Crystal, Symmetry, System, Method, Remark, Conduction band minimum below the vacuum level [eV]
BrHIY, -, "neutral vacancy on the yttrium sublattice (V(Y)) in a sheet, supercell size: 36 atoms", vdW-DF2, doubtful, 5.7
F6InNi, "R-3, rhombohedral", "(10-10)-oriented surface, 4.4 Å thick film", HSE06 hybrid DFT, doubtful: this k-mesh is coarse for a metal, 7.9
Br2Cl4K2Mn, "I4/mmm, tetragonal", "(101)-oriented surface, 22.6 Å thick film", r2SCAN+rVV10, -, 5.7
Hg3S2Se, "Cc, monoclinic", "(010)-oriented surface, 19.0 Å thick film", r2SCAN meta-GGA, -, 5.3
O4PtSn, -, two-dimensional crystal, r2SCAN meta-GGA, -, 5.2
BiISr2, "R-3m, rhombohedral", "(11-20)-oriented surface, 9.7 Å thick film", HSE06 hybrid DFT, -, 2.6
CdHg2Se5Zn2, "Imm2, orthorhombic", "(100)-oriented surface, 8.3 Å thick film", DFT (PBEsol), -, 4.5
KS2Sc, "R-3m, rhombohedral", "(11-20)-oriented surface, 9.5 Å thick film", TASK, -, 1.9
AlInO3, "Pnma, orthorhombic", "(100)-oriented surface, 10.5 Å thick film", rSCAN, -, 4.6
potassium tetrachloridoferrate(III) (KFeCl4), "P2_1/c, monoclinic", "(001)-oriented surface, 9.7 Å thick film", DFT (PBEsol), -, 5.8
Cs2F4O2Te, "C2/m, monoclinic", "(010)-oriented surface, 9.4 Å thick film", r2SCAN meta-GGA, -, 2.7
Mg2Se3TeZn2, "Cm, monoclinic", "(010)-oriented surface, 10.4 Å thick film", HISS, -, 3.2
BaS3Sn, "Pnma, orthorhombic", "(010)-oriented surface, 5.9 Å thick film", HSEsol, -, 3.4
Bi2Cs2Pd, "Cmcm, orthorhombic", "(010)-oriented surface, 15.1 Å thick film", DFT (PBEsol), -, 2.1
NaAg2Cl3, I4/mmm, "(100) surface, 3.9 Å film", r2SCAN meta-GGA, -, 3.4
Ba2HIO, "C2/m, monoclinic", "(100)-oriented surface, 12.2 Å thick film", r2SCAN+D3(BJ)-ATM, -, 1.2
In3Al2P5, C2, "(100) surface, 9.0 Å film", DFT (PBEsol), -, 4.4
HfO6ScTa, "P4_2nm, tetragonal", "(100)-oriented surface, 7.2 Å thick film", r2SCAN meta-GGA, -, 4.1
indium(III) phosphide (InP), -, "slab cut parallel to the (110) plane, ≈10 Å thick, P → Sb substitution at the outermost P sites", DFT-LDA, -, 4.2
AuCs2CuI6, "I4/mmm, tetragonal", "(100)-oriented surface, 16.1 Å thick film", DFT (PBEsol), -, 4.9
HfN2OZr, "I4mm, tetragonal", "(100)-oriented surface, 8.0 Å thick film", DFT (PBEsol), -, 2.5
chalcopyrite Sb2SiZn, -, "(110)-oriented surface, 10.7 Å thick film", DFT-LDA, -, 4.7
ilmenite-type zinc tin trioxide, "R-3, rhombohedral", "(11-20)-oriented surface, 8.0 Å thick film", DFT (PBEsol), -, 5.6
scandium oxide bromide (ScOBr), -, two-dimensional crystal, TASK, -, 3.4